Simulation summary

Formula, Case, Functional, Remark, Result
Si vacancy with added 4 H near the interface of nitrided SiO2 on 4H-SiC(11-20), "interface 1, depth 2.2 Å on the 4H-SiC side", HISS, one site in one model; the defect moves or rebonds away from this site; includes a wider rearrangement of the stack; not checked against measurements, binding energy (positive if bound) relative to 4 free H atoms (charge +1 before and after) 14.14 eV; binding energy (positive if bound) relative to 4 free H atoms (charge 0 before and after) 16.35 eV; binding energy (positive if bound) relative to 4 free H atoms (Fermi level at mid-gap of 4H-SiC) 16.28 eV
Si vacancy with added 4 H near the interface of SiO2 on Si(001) (model 3), 3.4 angstroms inside the silicon from interface 1, HSE06, one site in one model; a nearby site is lower; a lower state of another sort isn't counted; includes a wider rearrangement of the stack; not checked against measurements, binding energy (positive if bound) relative to 4 free H atoms (charge 0 before and after) 11.82 eV; binding energy (positive if bound) relative to 4 free H atoms (Fermi level at the VBM of Si) 11.82 eV; binding energy (positive if bound) relative to 4 free H atoms (Fermi level at mid-gap of Si) 11.82 eV